DFT results

With a collision-limit estimate on r2SCAN-D4//PBE0-D3(BJ), we obtain for the gas-phase reaction WF5Cl → WF5 + Cl (remark: not checked against measurements) a maximum possible log10 k∞ at 200 °C, k∞ in s⁻¹ of -21.5, a maximum possible log10 k∞ at 300 °C, k∞ in s⁻¹ of -14.7 and a maximum possible log10 k∞ at 400 °C, k∞ in s⁻¹ of -9.8.
Calculations on the gas-phase reaction Ir(triaz)3 → Ir(triaz)2 + triaz (triaz: 1,3-diisopropyltriazenido) with a collision-limit estimate on ωB97M-V//PBE0-D3(BJ) (remark: not checked against measurements) yield a maximum possible log10 k∞ at 200 °C, k∞ in s⁻¹ of -11.1, a maximum possible log10 k∞ at 300 °C, k∞ in s⁻¹ of -5.2 and a maximum possible log10 k∞ at 400 °C, k∞ in s⁻¹ of -1.1.
Calculations on the gas-phase reaction Si(NMe2)4 → Si(NMe2)3 + NMe2 with a collision-limit estimate on PBE0-D3(BJ) (remark: not checked against measurements) yield a maximum possible log10 k∞ at 200 °C, k∞ in s⁻¹ of -21.4, a maximum possible log10 k∞ at 300 °C, k∞ in s⁻¹ of -14.0 and a maximum possible log10 k∞ at 400 °C, k∞ in s⁻¹ of -8.8.
With a collision-limit estimate on PBE0-D3(BJ), we obtain for the gas-phase reaction ReO3F → ReO3 + F (remark: not checked against measurements) a maximum possible log10 k∞ at 200 °C, k∞ in s⁻¹ of -39.2, a maximum possible log10 k∞ at 300 °C, k∞ in s⁻¹ of -29.3 and a maximum possible log10 k∞ at 400 °C, k∞ in s⁻¹ of -22.4.
Calculations on the gas-phase reaction SnCl3(NEtMe) → SnCl3 + NEtMe with a collision-limit estimate on r2SCAN-D4//PBE0-D3(BJ) (remark: not checked against measurements) yield a maximum possible log10 k∞ at 200 °C, k∞ in s⁻¹ of -3.9, a maximum possible log10 k∞ at 300 °C, k∞ in s⁻¹ of 0.2 and a maximum possible log10 k∞ at 400 °C, k∞ in s⁻¹ of 3.1.
Calculations on the gas-phase reaction SiH2(OH2) → SiH2 + H2O with a collision-limit estimate on ωB97M(2)//PBE0-D3(BJ) (remark: not checked against measurements) yield a maximum possible log10 k∞ at 200 °C, k∞ in s⁻¹ of 9.7, a maximum possible log10 k∞ at 300 °C, k∞ in s⁻¹ of 10.8 and a maximum possible log10 k∞ at 400 °C, k∞ in s⁻¹ of 11.5.
Calculations on the gas-phase reaction [GaMe2(SMe)]2 → 2 GaMe2(SMe) with a collision-limit estimate on PBE0-D3(BJ) (remark: not checked against measurements) yield a maximum possible log10 k∞ at 200 °C, k∞ in s⁻¹ of 4.1, a maximum possible log10 k∞ at 300 °C, k∞ in s⁻¹ of 6.8 and a maximum possible log10 k∞ at 400 °C, k∞ in s⁻¹ of 8.7.
Calculations on the gas-phase reaction [Sn(NMe2)2]2 → 2 Sn(NMe2)2 with a collision-limit estimate on CCSD(T)//PBE0-D3(BJ) (remark: not checked against measurements) yield a maximum possible log10 k∞ at 200 °C, k∞ in s⁻¹ of 4.7, a maximum possible log10 k∞ at 300 °C, k∞ in s⁻¹ of 7.3 and a maximum possible log10 k∞ at 400 °C, k∞ in s⁻¹ of 9.2.